We ran HISS on model 3 of the (Si2O)≡Si• dangling bond near the Si(001)/SiO2 interface (0.7 Å into the Si from interface 2, total charge -1, reaction: Si-H + H in a bond of the channel → bare Si + H2) (remark: one path at one site in one model; the bonds that change differ from those named; the products have a lower arrangement; the same calculation in HSE06 missed its lab check) and found that its energy of the final state relative to the neutral dangling bond alone, H2 in the gas and an electron at the conduction edge of Si is 0.93 eV.